r2SCAN with semicore states run on am-In₂O₃, O atom (bonded to 4 In at 2.15 to 2.34 Å), non-defective cell, melt-quench realization 1 (remark: such values missed their lab check; a learned potential made the glass) finished: quadrupole coupling C_Q of ¹⁷O = 4.72 MHz